{"compound": "InTlFr2Br6", "space_group": "Fm-3m", "method": "r2SCAN meta-GGA", "formation energy [eV atom⁻¹]": -1.6}
{"compound": "CuPd2Hf", "space_group": "I4/mmm", "method": "PBEsol+SOC", "theoretical E_g [eV]": 0.0}